DFT results

An O atom (bonded to 1 Al at 1.84 Å and 2 Ga at 1.84 to 1.94 Å; 0.5 Å into the amorphous Al2O3 from the interface) in a stack of amorphous Al<sub>2</sub>O<sub>3</sub> film on amorphous InGa<sub>3</sub>Zn<sub>2</sub>O<sub>8</sub> was studied in HSE06 ΔSCF (remark: atoms' shifts narrowly missed their lab check; one small model of the interface), where its O 1s XPS peak shift towards higher binding energy from the average position inside the amorphous Al<sub>2</sub>O<sub>3</sub> equals 0.09 eV.

Within HSE06 ΔSCF, an O atom (bonded to 2 Si at 1.59 to 1.66 Å with an angle of 150°; 2.5 Å from the defect's centre; 1.0 Å into the amorphous SiO2 from the Si0.75Ge0.25/SiO2 interface at the channel's upper face) at an O vacancy with added F (charge -1; 0.6 Å into the amorphous SiO2 from the Si0.75Ge0.25/SiO2 interface at the channel's upper face) in a stack of HfO2/SiO2 on Si0.75Ge0.25(001) strained to Si (remark: atoms' shifts narrowly missed their lab check; one small model of the interface; the alloy is an ordered stand-in) is found to have an O 1s binding energy shift with respect to the same atom without the defect of -0.49 eV.